## gaseous CF3OH, name: trifluoromethanol
binary-encounter-Bethe (BEB) theory on G0W0 levels//ωB97X-D3(BJ) results
remark: not checked against measurements
total electron-impact ionization cross section at 15 eV: 0.0361 Å²
total electron-impact ionization cross section at 20 eV: 0.740 Å²
total electron-impact ionization cross section at 30 eV: 2.72 Å²
total electron-impact ionization cross section at 50 eV: 5.09 Å²
total electron-impact ionization cross section at 70 eV: 6.16 Å²
total electron-impact ionization cross section at 100 eV: 6.70 Å²